First-principles data

Calculations on antifluorite Ca2Sn (+1% [001] uniaxial strain) with DFT (PBEsol) yield a computed minimum direct band gap of 0.617 eV. As measured, unstrained Ca2Sn (Pnma) has a band gap of 0.9 eV (298 K, from conductivity slope or optical absorption edge, not stated which).
With HSE06@PBE, we obtain for InGaP2 in P3m1 (at 1 GPa) a computed minimum direct band gap of 1.472 eV. Experiment gives Ga0.5In0.5P (alloy, F-43m) at ambient pressure a band gap of 1.9 eV (298 K, direct, random alloy (disordered Ga/In)).